DFT results

| formula | theory | computed band gap [eV] |
|---|---|---|
| WC-type ReC | DFT-r2SCAN | 0.00 |